DFT results

Calculations on neutral antisite In on the Au sublattice (next to 4 Ag and 4 In) in Au3Ag2In4 intermetallic in P3m1 (36-atom supercell) with r2SCAN meta-GGA yield a mean outward NN displacement Δr around the defect of 0.096 Å and a maximum host-atom displacement Δr_max of 0.190 Å.